DFT results

## hexagonal Li3Sb (space group P63/mmc)
PBE results
calculated energy band gap: 0.50 eV
lab value: band gap = 1.0 eV (hexagonal, n-type photocathode)